{"formula": "Fe4HfMnO8", "sg": "#216", "xc": "PW91", "remark": "not the ground state; doubtful: it includes the strain energy of another functional's geometry", "energy of mixing from Fe2HfO4 and Fe2MnO4 in the Fd-3m structure [meV/atom]": -19.66}